- Nb3SeS (Cmcm): vdW-DF-C09 (remark: doubtful: it includes the strain energy of another functional's geometry) energy relative to the composition-weighted average of Nb3Se2 and Nb3S2 in their I4/mmm forms 6.381 meV per atom